DFT results

Task: estimate the r²SCAN+rVV10 result for the etch step (*O)SiCl3 + HCl(g) + H2O(g) → *OH + H2O(g) + SiCl4(g) (HCl breaking the last Si-O back bond, with H2O as the proton's relay; once the site has reacted with 2 HCl) on SiO2(101) surface in the α-cristobalite phase with a silanol number of 4.9 OH/nm² (single silanols) (1.63 nm² surface cell).
Answer: interatomic distance between the newly bonded O and H atoms in the product 0.96 angstrom